We ran optB88-vdW on Fe2Ni9Pb (space group P4/mmm) (on the lattice of Fe2Ni9Ge) and found that its density of states within about 0.4 eV of the Fermi level is 0.840 states/eV per atom, its spin polarisation near the Fermi level is -43.22 % and its largest spin moment on one atom is 2.753 μB.
We ran r²SCAN on ordered Hf₀.₅Zr₀.₅N (space group C2/m, #12) (-0.5% biaxial strain in the (001) plane) and found that its density of states within about 0.4 eV of the Fermi level is 0.301 states/eV per atom, its energy relative to the unstrained cell is 1.037 meV/atom and its mean in-plane stress, positive in tension is -2.601 GPa.
When GeNi₉Sb₂ (space group P4/mmm, #123) is calculated with PBEsol, the density of states within about 0.4 eV of the Fermi level is 0.695 states/eV per atom, the shear modulus (Hill average) is 81.14 GPa, the Young's modulus (Hill average) is 214.5 GPa, the elastic constant C11 is 292.6 GPa, the elastic constant C12 is 154.3 GPa and the elastic constant C13 is 156.1 GPa.
When C₅Nb₂Si₂Zr (space group P3m1, #156) (P3m1 order with 40% unlike pairs) is calculated with r²SCAN, the density of states within about 0.4 eV of the Fermi level is 0.272 states/eV per atom and the energy relative to the P3m1 order with 20% unlike pairs is 50.09 meV/atom.
We ran r²SCAN+D3(BJ) on Pt₃Se₇TeZr (space group P3m1, #156) (at 2 GPa) and found that its density of states within about 0.4 eV of the Fermi level is 0.269 states/eV per atom.
When MnRh2Cd4 (space group P4/mmm) is calculated with LDA, the density of states within about 0.4 eV of the Fermi level is 0.604 states/eV per atom and the largest spin moment on one atom is 3.625 μB.
We ran PBEsol on Pd₁₂SbSn₃ (space group Fmm2, #42) and found that its density of states within about 0.4 eV of the Fermi level is 0.442 states/eV per atom.
We ran r²SCAN+rVV10 on PdSe₄Sn (space group P2₁/c, #14) and found that its density of states within about 0.4 eV of the Fermi level is 0.372 states/eV per atom, its shear modulus (Hill average) is 12.74 GPa, its Young's modulus (Hill average) is 35.60 GPa, its energy relative to the C2/m structure is 157.7 meV/atom, its Poisson's ratio (Hill average) is 0.398 and its longitudinal speed of sound in a polycrystal is 3.447 km/s.
When VW3Se8 (space group Pmm2) is calculated with r²SCAN+rVV10, the density of states within about 0.4 eV of the Fermi level is 0.283 states/eV per atom.
We ran MGGAC on HfZrCu2Ga2 (space group P-3m1) and found that its density of states within about 0.4 eV of the Fermi level is 0.599 states/eV per atom.
When CCrN₂Ti₂ (space group Fmm2, #42) (at 12 GPa) is calculated with PBEsol, the density of states within about 0.4 eV of the Fermi level is 0.346 states/eV per atom and the largest spin moment on one atom is 1.757 μB.
We ran PBEsol on Ni₂Ru₅Si₄ (space group P3m1, #156) (on the lattice of Ru5Ni2Ge4) and found that its density of states within about 0.4 eV of the Fermi level is 0.731 states/eV per atom, its spin polarisation near the Fermi level is -1.26 % and its largest spin moment on one atom is 0.222 μB.
We ran r²SCAN on Nb₃Ni₄Ru₅ (space group Pmmm, #47) and found that its density of states within about 0.4 eV of the Fermi level is 0.776 states/eV per atom.
We ran r²SCAN on Al₄Rh₅Ti₃ (space group Pmm2, #25) and found that its density of states within about 0.4 eV of the Fermi level is 0.532 states/eV per atom.
We ran HISS on PdPt₃Si₄ (space group P1̄, #2) and found that its density of states within about 0.4 eV of the Fermi level is 0.191 states/eV per atom.
We ran vdW-DF3-opt2 on Hf₂Rh₃RuZr₂ (space group P1, #1) and found that its density of states within about 0.4 eV of the Fermi level is 0.505 states/eV per atom.